[MACE-MPA-0 (machine-learned potential)] PtNi6Cu (P4/mmm, no. 123): volume per atom = 11.7 Å³ per atom
[PBEsol+SOC] RbNdS2 (R-3m, no. 166), (11-20) face, 4.1 Å thick: EA = 3.66 eV
[vdW-DF-C09] Pt2ZnGa2 (P4/mbm), (100) surface, 10.4 Å film (remark: doubtful: it includes the strain energy of another functional's geometry): surface energy = 1.98 J/m2
[HSE] PbClBr (Pnma): theoretical E_gap = 4.36 eV
[WC] BaPdSnSi2 (I4mm, no. 107), gold dopant on a palladium site, sublattice concentration 1/5: density of states N(E) averaged over approximately E_F ± 0.4 eV = 0.329 states/eV per atom
[BLYP] Ti2Rh (I4/mmm, no. 139), gold dopant on a titanium site, sublattice concentration 1/18: density of states N(E) averaged over approximately E_F ± 0.4 eV = 0.828 states/eV per atom
[GGA-PBEsol] Nb2Ru2Au (P4/mbm, no. 127), neutral antisite ruthenium on the niobium sublattice, cell size N_atoms = 30: density of states N(E) averaged over approximately E_F ± 0.4 eV = 0.711 states/eV per atom
[r²SCAN] Ca2Ag3In2 (C2/m, no. 12): volume per atom = 24.1 Å³ per atom
[DSH] InGa2TeSe2 (P3m1, no. 156): theoretical width of the largest electronic gap close to E_F = 1.149 eV, theoretical electronic gap between occupied and empty levels = 1.149 eV
[LDA] UCuGe (P-6m2, no. 187), (11-20) face, 6.1 Å thick: net magnetic moment μ = 0.87 μB per atom
[HSE] Cd2Zn4S5Se (Cm, no. 8), neutral antisite selenium on the sulfur sublattice (site 4 of 5), cell size N_atoms = 36: average outward breathing displacement of the defect's nearest neighbours = 0.084 Å, maximum change in position of a host atom = 0.090 Å
[SevenNet-l3i5 (machine-learned potential)] W2B (I4/mcm, no. 140), niobium dopant on a tungsten site, sublattice concentration 1/16: substitutional energy = -0.62 eV
[r²SCAN] Ba2Au4GaGe3 (P-4m2, no. 115), neutral hydrogen interstitial defect, cell size N_atoms = 30 (remark: doubtful: the average over energy may be far from the value at the Fermi level itself, and can even change the other way): density of states N(E) averaged over approximately E_F ± 0.4 eV = 0.422 states/eV per atom
[r²SCAN] BiSbSeTe2, bromine dopant on a tellurium site (next to 3 Bi) in a sheet, Br doping level: 25% (remark: doubtful): work function φ = 4.08 eV
[SevenNet-0 (machine-learned potential)] Ba2UCu2S5 (C2/m, no. 12), neutral copper vacancy, 30-atom host supercell, chemical potentials taken from the elemental phases: defect formation energy = 0.18 eV
[HSEsol] TaRh5Ga4 (P4/mmm, no. 123): density of states N(E) averaged over approximately E_F ± 0.2 eV = 0.233 states/eV per atom
[BLYP] Sc3Au2Al2Zn2 (Cm): theoretical E_gap = 0.00 eV
[HSE] Na2In2SiS6 (Cc), neutral Na vacancy (5-fold site), 44-atom cell: average outward breathing displacement of the defect's nearest neighbours = 0.038 Å, maximum change in position of a host atom = 1.644 Å
[HSE] half-Heusler ThRhSb, (110) face, 7.0 Å thick: EA = 3.23 eV
[r²SCAN] Ti2FeAl3 (P6_3/mmc, no. 194), neutral antisite iron on the titanium sublattice, cell size N_atoms = 36 (remark: doubtful): density of states N(E) averaged over approximately E_F ± 0.4 eV = 0.749 states/eV per atom, spin polarisation in the vicinity of the Fermi level = 3.54 %, total magnetization of the cell = 10.77 Bohr magnetons, largest local spin magnetic moment μ_spin = 3.099 Bohr magnetons
[r²SCAN] As4Te3 (C2/m, no. 12) (remark: doubtful: it relaxed to a cell whose proportions differ from the given one's by over 8%): volume per atom = 26.9 Å³ per atom
[r²SCAN] SrCo2Ga2 (I4/mmm, no. 139), (100) face, 8.3 Å thick (remark: doubtful): density of states N(E) averaged over approximately E_F ± 0.2 eV = 0.469 states/eV per atom, spin polarisation in the vicinity of the Fermi level = -19.19 %
[r²SCAN] CaTiGeO5 (C2/c, no. 15), phosphorus dopant on an oxygen site (next to 1 Ge), sublattice concentration 1/20: total magnetization of the cell = 1 Bohr magnetons, largest local spin magnetic moment μ_spin = 0.381 Bohr magnetons
[SevenNet-l3i5 (machine-learned potential)] Ir2Cu2S5O (P1) (remark: doubtful: the cell and its end members may not have kept one structure): enthalpy of mixing ΔH_mix from the C2/m end members IrCuO3 and IrCuS3 = 84.61 meV atom⁻¹